Simulation summary

Q: What does r²SCAN give for amorphous Fe61Co18P14Ta7 (remark: a learned potential made the glass)?
A: The mass density is 8.468 g/cm^3, the mean coordination number is 12.5, the bond length (mean) is 2.587 Å and the E$_{form}$ is -0.0786 eV atom⁻¹.

Q: What does r2SCAN+rVV10 give for amorphous (SnO$_2$)$_{0.58}$(ZnO)$_{0.42}$ (remark: a learned potential made the glass)?
A: The mass density is 6.371 g/cm^3, the E is 121 GPa, the average cation CN is 5.24, the bond length (mean) is 2.041 Å and the E$_{form}$ is -1.70 eV atom⁻¹.

Q: What does r2SCAN+rVV10 give for amorphous (SiO$_2$)$_{0.61}$(CaO)$_{0.39}$ (remark: a learned potential made the glass)?
A: The mass density is 2.724 g/cm^3, the E is 69.5 GPa, the average cation CN is 4.83, the bond length (mean) is 2.004 Å and the E$_{form}$ is -3.15 eV atom⁻¹.

Task: estimate the r2SCAN+rVV10 result for amorphous (In$_2$O$_3$)$_{0.299}$(ZnO)$_{0.455}$(SnO$_2$)$_{0.247}$ (remark: a learned potential made the glass).
Answer: mass density 6.464 g/cm^3, E 107 GPa, average cation CN 5.25, bond length (mean) 2.093 Å and E$_{form}$ -1.71 eV atom⁻¹

Task: estimate the r2SCAN+rVV10 result for amorphous Sb34Ge28Te38 (remark: a learned potential made the glass).
Answer: mass density 5.756 g/cm^3, E 27.7 GPa, mean coordination number 2.98, bond length (mean) 2.765 Å and E$_{form}$ 0.0742 eV atom⁻¹

Q: What does r2SCAN+rVV10 give for amorphous (SiO$_2$)$_{0.71}$(Al$_2$O$_3$)$_{0.213}$(B$_2$O$_3$)$_{0.077}$ (remark: a learned potential made the glass)?
A: The mass density is 2.407 g/cm^3, the E is 76.5 GPa, the average cation CN is 3.96, the bond length (mean) is 1.652 Å and the E$_{form}$ is -2.96 eV atom⁻¹.

Q: What does r2SCAN+rVV10 give for amorphous (ZnO)$_{0.77}$(HfO$_2$)$_{0.23}$ (remark: a learned potential made the glass)?
A: The mass density is 6.644 g/cm^3, the E is 97.0 GPa, the average cation CN is 4.63, the bond length (mean) is 2.019 Å and the E$_{form}$ is -2.18 eV atom⁻¹.

Task: estimate the a learned potential result for amorphous Ge$_{33}$Se$_{56.3}$S$_{10.7}$.
Answer: mass density 3.741 g/cm^3, number density n 31.36 atoms/nm³ and mean coordination number 2.663

Q: What does r2SCAN+rVV10 give for amorphous Si50Te50 (remark: a learned potential made the glass)?
A: The mass density is 4.091 g/cm^3, the E is 28.8 GPa, the mean coordination number is 3.02, the bond length (mean) is 2.486 Å and the E$_{form}$ is 0.0681 eV atom⁻¹.

Q: What does r2SCAN+rVV10 give for amorphous (In$_2$O$_3$)$_{0.653}$(WO$_3$)$_{0.215}$(SiO$_2$)$_{0.132}$ (remark: a learned potential made the glass)?
A: The mass density is 6.554 g/cm^3, the E is 91.5 GPa, the average cation CN is 5.42, the bond length (mean) is 2.087 Å and the E$_{form}$ is -1.97 eV atom⁻¹.

Q: What does r2SCAN+rVV10 give for amorphous Si$_{15}$Se$_{34}$S$_{51}$ (remark: a learned potential made the glass)?
A: The mass density is 2.717 g/cm^3, the E is 10.2 GPa, the mean coordination number is 2.30, the bond length (mean) is 2.191 Å and the E$_{form}$ is -0.206 eV atom⁻¹.

Task: estimate the r²SCAN result for amorphous Co$_{59}$Y$_{15}$B$_{26}$ (remark: a learned potential made the glass).
Answer: mass density 7.025 g/cm^3, mean coordination number 11.3, bond length (mean) 2.529 Å and E$_{form}$ -0.101 eV atom⁻¹